Relaxed structures from a DFT study of these cases:
- C on O's site with added H near the interface of amorphous HfO2 on amorphous InGaZnO4
- C on O's site near the interface of amorphous HfO2 on amorphous InGaZnO4

They can include metastable forms and reference structures, such as a clean host or a free molecule. Learned potentials proposed many of the starting structures, and made any amorphous part.

A periodic cell (CGa20HHf40In20O159Zn20, charge +7), relaxed in HSE06:
261
Lattice="11 0 0 0 11 0 0 0 26.3517" pbc="T T T"
In 1.858 9.376 0.048
O 7.686 0.98 0.216
O 6.025 8.578 0.181
O 5.112 0.051 0.406
In 9.362 2.318 0.64
Ga 1.072 4.345 0.619
O 3.373 8.003 0.672
Zn 5.238 2.008 0.815
O 9.953 6.265 1.038
O 0.163 8.526 1.104
O 4.156 5.033 1.409
O 7.235 5.625 1.56
O 1.534 5.721 1.628
Zn 6.84 7.564 1.634
In 4.569 9.504 1.665
In 9.568 9.707 1.839
In 2.06 1.114 1.994
O 1.085 2.956 1.97
Zn 7.243 0.731 2.116
O 2.531 10.098 2.156
O 3.881 2.036 2.252
O 6.626 2.586 2.315
Zn 5.804 4.683 2.34
Ga 0.344 6.973 2.251
O 9.403 3.724 2.376
In 3.324 6.715 2.405
Ga 8.861 5.595 2.458
O 9.178 0.688 2.567
Zn 3.108 3.839 2.577
O 8.406 8.159 2.557
O 5.233 7.791 2.791
O 5.946 10.58 3.127
O 1.67 7.744 3.273
Zn 8.153 2.936 3.533
O 10.361 6.027 3.593
Zn 5.196 2.364 3.696
In 0.222 3.96 3.697
Ga 1.43 9.527 3.689
O 10.464 9.413 3.82
O 1.199 0.514 3.966
O 4.958 4.186 3.974
O 2.139 4.259 4.203
O 7.814 5.936 4.235
C 5.506 10.784 4.319
In 9.126 7.699 4.548
In 10.1 0.449 4.576
O 3.665 6.717 4.628
In 5.716 7.463 4.819
O 5.613 0.922 4.869
O 4.915 9.857 4.946
O 10.341 2.631 5.068
O 7.399 3.204 5.2
In 3.701 4.785 5.446
O 7.385 8.55 5.448
O 2.154 9.392 5.409
O 8.171 0.399 5.559
H 4.192 1.386 5.614
Ga 7.374 4.963 5.761
Ga 2.811 7.738 5.896
O 3.438 1.892 5.956
In 1.846 0.487 6.117
O 5.785 5.76 6.135
Ga 7.582 1.896 6.448
O 10.908 10.633 6.412
O 9.89 7.43 6.46
Ga 7.646 9.936 6.572
O 4.517 8.062 6.732
Ga 10.55 3.026 6.886
Zn 0.331 8.667 6.898
Ga 4.59 9.848 6.948
O 1.696 7.181 7.181
O 8.37 4.83 7.337
O 3.414 4.507 7.409
O 0.105 4.668 7.424
Zn 4.269 2.743 7.529
O 0.822 1.822 7.585
O 9.049 2.151 7.641
O 6.229 2.371 7.634
Ga 9.81 5.999 7.582
O 6.149 10.459 7.598
O 3.135 10.65 7.648
Zn 5.46 6.665 7.823
O 8.739 9.867 8.024
Zn 1.822 5.449 8.078
In 10.248 0.298 8.331
O 7.139 6.897 8.781
O 0.643 9.399 8.784
Zn 5.912 0.872 9.035
In 7.711 3.441 8.979
Zn 1.693 2.213 9.205
Ga 2.403 9.933 9.217
O 10.197 6.65 9.332
O 3.693 2.696 9.384
O 4.493 6.223 9.422
In 7.937 8.621 9.396
Ga 4.129 4.434 9.905
O 3.667 8.791 9.89
O 7.237 1.717 10.127
O 2.271 5.368 10.108
Ga 0.009 8.238 10.095
O 2.035 0.392 10.198
O 6.094 4.302 10.224
O 10.065 0.786 10.288
O 4.885 0.387 10.578
O 8.976 3.909 10.583
Ga 3.137 7.078 10.579
In 6.302 6.476 10.703
Ga 9.593 5.633 10.79
O 9.441 8.905 10.775
O 6.473 8.749 10.857
O 1.345 2.673 10.998
O 1.474 7.879 11.121
Ga 4.882 9.644 11.075
In 3.401 1.646 11.331
In 8.349 0.543 11.355
Zn 0.577 0.509 11.518
Ga 1.655 4.344 11.636
O 8.191 6.432 11.645
Zn 6.767 3.267 11.777
O 3.672 3.947 11.786
O 10.948 5.12 11.919
O 4.519 6.736 11.945
In 9.802 3.185 12.469
O 0.322 9.898 12.604
In 8.752 8.406 12.728
O 7.905 2.087 12.825
O 4.388 9.497 12.797
Ga 4.44 5.18 12.923
Ga 1.102 8.276 13.01
O 8.091 10.441 13.027
O 10.823 1.548 13.133
O 2.812 1.036 13.199
O 6.177 4.521 13.199
O 10.475 7.413 13.43
O 1.389 3.911 13.513
O 2.043 6.626 13.458
Zn 5.601 8.302 13.573
Zn 7.77 5.761 13.756
O 7.274 7.608 13.851
O 9.412 4.549 13.994
Zn 10.374 10.729 13.992
Hf 0.268 5.633 14.138
Zn 3.283 10.309 14.12
Hf 1.531 2.085 14.365
Hf 7.488 0.903 14.651
O 4.214 5.391 14.726
O 1.917 8.81 14.712
O 5.734 2.213 15.067
Hf 3.017 7.052 15.266
O 4.741 8.122 15.324
Hf 5.692 4.181 15.402
O 9.06 10.876 15.398
O 0.755 0.3 15.469
O 8.53 2.33 15.68
O 7.356 5.167 15.693
O 6.139 10.763 15.69
O 2.956 2.577 15.755
O 0.211 2.812 15.822
O 1.667 5.566 15.84
O 10.224 5.967 15.896
O 3.38 10.677 16.012
Hf 9.185 4.246 16.191
Hf 4.535 1.206 16.451
Hf 10.118 1.182 16.562
Hf 1.314 9.675 16.649
Hf 5.874 8.988 16.751
O 7.536 7.972 16.921
O 2.411 7.79 17.106
O 10.824 8.215 17.106
Hf 1.776 3.335 17.354
O 5.405 4.318 17.351
Hf 0.597 6.358 17.421
O 10.872 4.274 17.637
O 10.471 10.557 17.787
O 5.108 7.349 17.907
O 5.837 1.45 17.978
O 8.313 4.601 17.984
Hf 6.768 6.065 18.142
Hf 9.055 8.719 18.09
O 3.455 2.253 18.178
O 9.339 1.966 18.259
O 2.261 10.172 18.286
O 1.025 1.856 18.428
O 2.099 5.095 18.53
O 5.084 9.879 18.457
O 7.949 10.346 18.53
Hf 3.549 8.429 18.896
Hf 5.18 3.175 19.064
O 8.123 7.168 19.19
Hf 9.801 3.775 19.291
O 10.601 6.077 19.323
Hf 2.5 0.811 19.521
Hf 6.295 0.236 19.637
Hf 9.648 0.402 19.569
O 1.692 7.699 19.642
O 5.941 5.186 19.789
O 9.994 8.834 19.983
O 6.8 2.497 20.086
O 4.505 1.247 20.299
Hf 1.373 5.691 20.325
O 2.941 9.86 20.525
O 0.49 0.118 20.551
O 8.689 4.816 20.603
O 4.265 7.544 20.616
O 9.707 2.155 20.699
O 4.085 3.829 20.699
O 0.435 3.966 20.698
O 8.063 0.195 20.848
Hf 9.274 6.792 20.866
Hf 0.868 9.063 20.923
O 2.213 1.931 21.253
O 5.925 9.942 21.334
Hf 4.602 5.668 21.482
Hf 7.34 3.702 21.567
O 0.186 7.046 21.741
Hf 0.347 2.186 21.795
O 7.833 7.914 21.828
O 2.52 5.903 21.988
Hf 4.152 9.227 22.044
Hf 4.021 2.266 22.157
Hf 7.822 9.891 22.327
O 6.378 5.325 22.401
O 2.072 8.665 22.596
O 6.053 2.449 22.736
O 9.855 9.636 22.656
O 3.949 0.132 22.798
O 8.928 5.848 22.869
O 8.513 3.112 23.119
O 4.09 4.235 23.13
O 4.972 7.558 23.179
Hf 1.507 6.946 23.385
Hf 7.197 6.889 23.438
O 0.499 0.854 23.478
O 0.277 3.413 23.47
O 8.332 0.281 24.039
O 3.056 2.074 24.098
O 7.073 8.902 24.058
Hf 9.696 4.494 24.177
Hf 7.14 2.106 24.375
Hf 10.261 10.543 24.361
O 5.933 0.428 24.462
O 0.002 6.172 24.625
Hf 3.946 0.356 24.783
O 2.964 6.336 24.787
O 3.554 9.39 24.846
O 0.425 8.846 24.902
Hf 1.121 2.149 24.981
Hf 4.045 4.39 25.025
O 5.603 5.865 25.21
O 8.303 6.575 25.2
Hf 4.479 7.59 25.207
O 5.501 2.991 25.544
O 8.241 3.584 25.542
Hf 7.028 10.184 25.619
Hf 9.996 7.487 25.814
O 10.621 0.993 25.945
O 2.35 3.652 25.884
O 10.743 3.634 25.953
Zn 7.173 5.113 26.056
O 8.997 9.434 26.078
O 2.215 0.55 26.152

A periodic cell (CGa20HHf40In20O159Zn20, charge +5), relaxed in HSE06:
261
Lattice="11 0 0 0 11 0 0 0 26.3517" pbc="T T T"
O 5.981 8.473 0.141
In 1.833 9.337 0.09
O 7.665 0.988 0.154
O 5.069 0.009 0.493
Ga 0.804 4.498 0.603
O 3.394 8.009 0.749
In 9.357 2.209 0.764
O 10.267 5.862 0.858
Zn 5.164 1.96 0.98
O 0.108 8.353 1.148
O 4.215 4.963 1.452
Zn 6.86 7.445 1.569
O 7.205 5.457 1.655
O 1.652 5.654 1.736
In 4.62 9.49 1.799
In 1.913 1.117 1.95
O 0.961 2.994 1.931
In 9.43 9.603 1.882
O 2.297 10.088 2.035
Zn 7.271 0.772 2.227
Ga 8.97 5.61 2.242
O 3.716 2.039 2.312
O 6.592 2.537 2.265
Ga 0.463 6.926 2.341
O 8.675 7.599 2.317
O 7.182 9.871 2.343
Zn 2.916 3.866 2.429
In 3.424 6.68 2.443
O 9.338 0.709 2.479
O 9.336 3.705 2.457
Zn 5.748 4.447 2.473
O 5.346 7.66 2.773
H 7.151 9.613 3.282
O 1.745 7.75 3.352
Zn 7.858 3.163 3.537
O 10.367 5.968 3.566
In 0.2 3.92 3.736
Ga 1.386 9.54 3.672
O 10.375 9.367 3.809
O 1.183 0.496 3.937
O 4.389 9.82 3.918
Zn 4.493 2.143 4.131
O 5.129 3.947 4.207
O 2.163 4.208 4.206
O 5.699 0.553 4.282
In 10.107 0.502 4.535
O 7.685 6.094 4.527
O 3.743 6.636 4.622
In 9.162 7.622 4.555
C 4.963 10.618 4.708
In 5.843 7.328 4.803
O 10.496 2.587 5.148
O 7.402 8.78 5.161
O 7.678 3.353 5.348
O 2.027 9.374 5.442
O 8.201 0.493 5.534
In 3.729 4.721 5.486
O 3.512 1.852 5.803
Ga 2.914 7.793 5.8
Ga 7.321 5.024 5.994
In 1.897 0.58 6.064
O 5.689 5.754 6.312
O 10.944 10.715 6.376
Ga 7.673 1.953 6.478
O 9.965 7.458 6.468
O 4.633 8.284 6.505
Ga 7.658 10.004 6.491
Ga 4.662 10.147 6.663
Zn 0.458 8.711 6.807
Ga 10.632 3.032 6.933
O 1.863 7.198 7.148
Zn 4.261 2.571 7.406
O 0.135 4.708 7.403
O 3.419 4.399 7.483
O 8.366 4.936 7.535
O 0.878 1.829 7.643
O 6.286 2.365 7.636
Ga 9.86 6.045 7.613
O 6.208 10.464 7.62
O 3.192 10.71 7.613
O 9.115 2.191 7.705
Zn 5.369 6.96 7.807
O 8.787 9.892 7.937
Zn 1.866 5.472 8.021
In 10.31 0.302 8.307
O 7.081 7.104 8.72
O 0.706 9.406 8.753
Zn 5.932 0.893 9.046
In 7.757 3.448 9.009
Ga 2.488 9.945 9.143
Zn 1.839 2.174 9.2
O 3.822 2.614 9.349
O 4.496 6.265 9.37
O 10.269 6.654 9.358
In 7.897 8.798 9.377
Ga 4.165 4.426 9.713
O 3.704 8.791 9.894
O 2.307 5.354 10.073
Ga 0.042 8.269 10.073
O 2.132 0.358 10.215
O 7.242 1.754 10.198
O 6.127 4.347 10.175
O 10.091 0.761 10.287
O 4.978 0.381 10.641
O 9.027 3.905 10.621
In 6.334 6.503 10.613
Ga 3.155 7.075 10.552
Ga 9.65 5.635 10.8
O 9.457 8.928 10.751
O 6.517 8.793 10.925
O 1.42 2.637 10.992
O 1.489 7.861 11.124
Ga 4.885 9.638 11.111
In 3.486 1.643 11.349
In 8.388 0.553 11.386
Zn 0.636 0.529 11.481
Ga 1.721 4.323 11.592
O 8.212 6.424 11.607
Zn 6.795 3.246 11.747
O 3.725 3.929 11.708
O 0.012 5.107 11.924
O 4.558 6.733 11.909
In 9.851 3.18 12.482
O 0.415 9.94 12.613
In 8.758 8.417 12.704
O 4.346 9.438 12.817
O 7.988 2.103 12.853
Ga 4.469 5.161 12.855
Ga 1.133 8.302 13.014
O 10.951 1.587 13.148
O 8.194 10.462 13.08
O 6.186 4.48 13.17
O 2.952 1.041 13.255
O 10.498 7.425 13.401
O 1.508 3.955 13.494
O 2.048 6.686 13.514
Zn 5.575 8.212 13.542
Zn 7.765 5.744 13.659
O 7.283 7.592 13.811
O 9.433 4.575 13.973
Zn 10.539 10.78 14.036
Hf 0.297 5.634 14.12
Zn 3.327 10.294 14.2
Hf 1.654 2.136 14.35
Hf 7.653 0.93 14.706
O 4.193 5.408 14.658
O 1.904 8.848 14.798
O 5.863 2.248 15.104
Hf 2.993 7.059 15.317
O 4.727 8.085 15.306
Hf 5.653 4.211 15.381
O 9.262 10.976 15.439
O 0.918 0.319 15.555
O 7.311 5.21 15.626
O 8.685 2.395 15.728
O 3.093 2.625 15.765
O 0.391 2.855 15.799
O 6.375 10.814 15.779
O 1.671 5.528 15.885
O 10.233 6.003 15.862
O 3.803 10.589 16.063
Hf 9.105 4.349 16.182
Hf 4.647 1.291 16.484
Hf 10.291 1.299 16.666
Hf 5.699 9.124 16.743
Hf 1.157 9.62 16.737
O 7.366 8.058 16.99
O 2.279 7.785 17.15
O 10.687 8.2 17.164
Hf 1.811 3.4 17.331
O 5.378 4.343 17.337
Hf 0.529 6.352 17.439
O 10.799 4.261 17.624
O 10.445 10.576 17.838
O 4.943 7.407 17.904
O 8.231 4.688 17.97
O 5.842 1.499 18.065
Hf 6.636 6.168 18.143
Hf 8.928 8.75 18.142
O 3.436 2.324 18.235
O 2.254 10.206 18.249
O 1.01 1.834 18.282
O 9.31 1.984 18.312
O 2.022 5.141 18.561
O 5.053 9.899 18.575
O 7.902 10.403 18.618
Hf 3.456 8.469 18.963
Hf 5.158 3.248 19.116
O 8.017 7.206 19.229
Hf 9.707 3.818 19.3
O 10.507 6.085 19.324
Hf 2.458 0.839 19.535
Hf 9.551 0.432 19.617
Hf 6.223 0.244 19.738
O 5.765 5.317 19.743
O 1.589 7.76 19.709
O 9.892 8.847 20.022
O 6.747 2.579 20.186
O 4.458 1.265 20.349
Hf 1.281 5.736 20.359
O 0.421 0.164 20.547
O 8.572 4.832 20.608
O 2.858 9.925 20.569
O 9.622 2.203 20.747
O 4.049 3.848 20.737
O 0.364 3.982 20.673
O 4.179 7.608 20.678
O 7.996 0.22 20.937
Hf 9.177 6.777 20.896
Hf 0.729 9.113 21.014
O 2.159 1.968 21.263
O 5.876 9.949 21.44
Hf 4.547 5.698 21.508
Hf 7.356 3.663 21.726
Hf 0.287 2.22 21.826
O 0.084 7.022 21.774
O 7.792 7.875 21.907
O 2.452 5.92 21.998
Hf 4.068 9.264 22.115
Hf 3.983 2.304 22.207
O 6.324 5.317 22.393
Hf 7.807 9.859 22.39
O 1.99 8.672 22.63
O 9.903 9.63 22.63
O 3.867 0.185 22.864
O 6.006 2.448 22.852
O 8.805 5.737 22.929
O 4.031 4.276 23.145
O 8.517 2.984 23.225
O 4.937 7.584 23.224
Hf 1.449 6.936 23.425
O 0.46 0.868 23.49
O 0.242 3.437 23.476
Hf 7.135 6.843 23.54
O 8.335 0.205 24.058
O 7.122 8.857 24.119
O 3.069 2.174 24.179
Hf 9.617 4.433 24.26
Hf 10.251 10.526 24.399
O 5.923 0.322 24.516
Hf 7.114 2.028 24.519
O 10.939 6.139 24.609
O 2.882 6.354 24.819
Hf 3.937 0.387 24.858
O 0.399 8.788 24.948
O 3.517 9.403 24.878
Hf 1.078 2.15 25.02
Hf 3.945 4.303 25.057
O 5.537 5.816 25.192
O 8.268 6.518 25.311
Hf 4.423 7.578 25.254
O 5.374 2.885 25.622
O 8.143 3.569 25.598
Hf 7.013 10.114 25.719
O 10.635 3.483 25.937
O 2.164 3.787 25.892
Hf 9.999 7.418 25.88
O 10.629 0.905 25.966
O 2.204 0.604 26.122
Zn 7.02 5.022 26.14
O 8.994 9.375 26.12

A periodic cell (CGa20HHf40In20O159Zn20, charge +5), relaxed in HSE06:
261
Lattice="11 0 0 0 11 0 0 0 26.3517" pbc="T T T"
O 7.731 1.091 0.052
O 6.03 8.538 0.179
In 1.724 9.405 0.204
O 5.105 0.018 0.356
Ga 1.083 4.356 0.64
O 3.363 8.117 0.577
In 9.448 2.336 0.724
Zn 5.333 1.934 0.827
O 10.06 6.188 0.949
O 10.991 8.557 1.155
O 4.177 5.056 1.417
O 7.182 5.559 1.558
O 1.554 5.74 1.649
Zn 6.742 7.483 1.629
In 4.564 9.544 1.677
In 9.188 9.571 1.903
Zn 7.494 0.531 2.021
In 2.047 1.136 2.046
O 1.036 2.939 1.97
O 3.873 2.038 2.23
Ga 0.319 6.985 2.249
O 2.467 10.118 2.18
O 6.644 2.449 2.283
Zn 5.817 4.542 2.333
O 9.395 3.916 2.396
Ga 8.862 5.74 2.367
In 3.329 6.742 2.369
Zn 3.144 3.842 2.604
O 8.444 7.693 2.551
O 9.243 1.281 2.748
O 5.192 7.816 2.804
O 1.674 7.788 3.214
O 5.693 10.674 3.174
Zn 8.227 2.837 3.482
O 10.345 6.09 3.632
Zn 5.27 2.268 3.661
In 0.163 3.996 3.688
Ga 1.318 9.525 3.717
O 10.338 9.426 3.842
O 1.197 0.487 4.019
O 4.923 4.092 3.972
O 2.1 4.261 4.188
O 7.637 6.035 4.421
C 5.328 10.796 4.383
In 10.071 0.507 4.559
O 3.664 6.674 4.624
In 9.095 7.654 4.629
In 5.759 7.329 4.819
O 5.5 0.908 4.993
O 4.747 9.853 5.002
O 10.416 2.666 5.14
O 7.438 3.204 5.168
O 7.331 8.598 5.427
In 3.663 4.724 5.451
O 1.986 9.298 5.473
O 8.141 0.414 5.575
H 4.104 1.442 5.621
Ga 7.299 4.911 5.827
Ga 2.81 7.692 5.896
O 3.351 1.919 6.012
In 1.797 0.484 6.146
O 5.669 5.63 6.228
Ga 7.567 1.917 6.436
O 10.854 10.673 6.423
O 9.865 7.444 6.544
Ga 7.604 9.959 6.57
O 4.499 8.025 6.747
Ga 10.553 3.034 6.933
Zn 0.359 8.675 6.867
Ga 4.56 9.815 6.958
O 1.7 7.151 7.205
O 3.347 4.469 7.432
O 8.318 4.834 7.401
O 0.057 4.668 7.537
O 6.212 2.371 7.64
Zn 4.253 2.741 7.556
Ga 9.764 6 7.638
O 6.11 10.418 7.646
O 0.796 1.814 7.654
O 9.023 2.164 7.663
O 3.096 10.619 7.654
Zn 5.41 6.642 7.847
O 8.688 9.895 8.039
Zn 1.796 5.44 8.104
In 10.208 0.31 8.337
O 7.094 6.914 8.801
O 0.614 9.396 8.792
Zn 5.899 0.859 9.037
In 7.695 3.431 8.995
Zn 1.694 2.208 9.242
Ga 2.371 9.925 9.229
O 3.689 2.685 9.425
O 10.153 6.655 9.385
In 7.884 8.648 9.395
O 4.457 6.216 9.456
Ga 4.108 4.429 9.936
O 3.637 8.787 9.918
O 7.215 1.711 10.14
Ga 10.968 8.249 10.105
O 2.032 0.376 10.236
O 6.075 4.307 10.24
O 2.246 5.362 10.151
O 10.046 0.793 10.308
O 4.881 0.381 10.598
O 8.927 3.909 10.639
Ga 3.102 7.075 10.605
In 6.277 6.482 10.722
Ga 9.566 5.63 10.834
O 9.396 8.925 10.781
O 6.446 8.748 10.886
O 1.344 2.661 11.039
O 1.437 7.888 11.135
Ga 4.853 9.64 11.095
In 8.329 0.547 11.372
In 3.4 1.634 11.362
Zn 0.558 0.524 11.534
Ga 1.643 4.337 11.67
O 8.164 6.437 11.681
Zn 6.772 3.293 11.793
O 3.662 3.948 11.82
O 10.931 5.11 11.945
O 4.494 6.749 11.966
In 9.787 3.187 12.509
O 0.285 9.906 12.616
In 8.736 8.427 12.74
O 7.891 2.096 12.845
O 4.371 9.512 12.824
Ga 4.425 5.196 12.946
Ga 1.084 8.293 13.027
O 8.05 10.453 13.046
O 2.811 1.046 13.236
O 10.821 1.558 13.163
O 6.164 4.541 13.209
O 10.457 7.423 13.438
O 1.385 3.926 13.546
O 2.028 6.65 13.476
Zn 5.601 8.337 13.605
Zn 7.756 5.781 13.771
O 7.268 7.632 13.877
O 9.406 4.564 14.017
Zn 10.386 10.742 14.029
Hf 0.26 5.651 14.164
Zn 3.283 10.322 14.166
Hf 1.533 2.1 14.402
Hf 7.476 0.916 14.673
O 4.206 5.421 14.748
O 1.903 8.837 14.728
O 5.726 2.232 15.088
Hf 3.004 7.085 15.29
O 4.727 8.155 15.344
Hf 5.682 4.201 15.424
O 9.056 10.892 15.413
O 0.756 0.318 15.494
O 8.523 2.346 15.696
O 7.351 5.179 15.688
O 6.132 10.782 15.708
O 2.954 2.602 15.783
O 0.206 2.822 15.845
O 1.658 5.598 15.854
O 10.216 5.989 15.913
O 3.38 10.701 16.053
Hf 9.178 4.266 16.211
Hf 4.538 1.236 16.496
Hf 10.11 1.2 16.585
Hf 1.309 9.698 16.7
Hf 5.856 9.013 16.791
O 7.522 8.007 16.943
O 2.398 7.822 17.126
O 10.814 8.237 17.125
Hf 1.779 3.355 17.394
O 5.399 4.324 17.359
Hf 0.595 6.382 17.45
O 10.872 4.297 17.644
O 10.481 10.585 17.805
O 5.094 7.39 17.925
O 5.849 1.471 18.001
O 8.305 4.627 17.983
Hf 9.049 8.741 18.122
O 3.463 2.279 18.205
Hf 6.757 6.1 18.172
O 9.342 1.987 18.277
O 2.253 10.204 18.329
O 1.031 1.891 18.473
O 2.095 5.122 18.544
O 5.084 9.916 18.491
O 7.954 10.377 18.545
Hf 3.542 8.47 18.965
Hf 5.19 3.209 19.107
O 8.124 7.191 19.21
Hf 9.81 3.798 19.308
O 10.6 6.093 19.331
Hf 9.648 0.422 19.6
Hf 2.519 0.836 19.584
Hf 6.293 0.257 19.682
O 1.677 7.732 19.666
O 5.888 5.263 19.761
O 9.991 8.874 19.985
O 6.815 2.508 20.11
O 4.523 1.281 20.308
Hf 1.385 5.724 20.36
O 0.49 0.157 20.576
O 8.656 4.819 20.574
O 4.252 7.587 20.643
O 2.951 9.899 20.579
O 9.691 2.189 20.724
O 4.107 3.852 20.728
O 0.427 3.999 20.711
O 8.071 0.192 20.877
Hf 9.283 6.762 20.893
Hf 0.837 9.095 20.975
O 2.229 1.981 21.284
O 5.937 9.943 21.372
Hf 4.646 5.715 21.529
Hf 7.439 3.612 21.644
Hf 0.359 2.204 21.824
O 0.195 7.04 21.75
O 7.874 7.886 21.863
O 2.539 5.911 22.004
Hf 4.067 2.311 22.198
Hf 4.152 9.25 22.157
Hf 7.828 9.864 22.349
O 6.452 5.251 22.37
O 2.064 8.674 22.598
O 9.937 9.608 22.615
O 3.975 0.23 22.749
O 6.101 2.45 22.784
O 8.954 5.778 22.849
O 5.019 7.374 23.085
O 8.614 3.026 23.174
O 4.127 4.263 23.157
Hf 7.201 6.826 23.448
Hf 1.546 6.952 23.424
O 0.542 0.858 23.464
O 0.342 3.417 23.49
O 8.373 0.216 23.975
O 6.956 8.863 24.036
O 3.139 2.105 24.154
Hf 9.732 4.487 24.215
Hf 10.292 10.501 24.351
O 5.993 0.416 24.47
Hf 7.22 2.077 24.463
O 3.864 9.345 24.456
O 0.041 6.15 24.587
Hf 4.004 0.329 24.759
O 3.002 6.351 24.803
O 0.542 8.794 24.912
Hf 1.159 2.127 24.987
Hf 4.076 4.369 25.059
O 5.654 5.861 25.174
O 8.348 6.508 25.175
Hf 4.55 7.601 25.165
O 5.56 3.023 25.587
O 8.308 3.607 25.562
Hf 7.093 10.145 25.626
O 9.044 9.316 25.74
Hf 10.034 7.478 25.775
O 10.667 0.973 25.93
O 2.373 3.651 25.922
O 10.792 3.604 25.956
O 2.268 0.447 26.09
Zn 7.173 5.063 26.06
